{"formula": "4H-silicon carbide", "case": "H interstitial neighboring vanadium incorporated on the Si sublattice, 4H, q = -2, S = 1, Si(k) site, approx. Cs point group", "xc": "PBEsol on HSE06 geometries", "total spin population on the C atoms [electrons]": 0.10, "total spin population on the H atoms [electrons]": 0.06, "total spin population on the Si atoms [electrons]": 0.22, "total spin population on the V atoms [electrons]": 1.62}